Computed values

LiMnO2 (space group Pmmn) by r2SCAN+U → computed Eg of the Li-free host 1.18 eV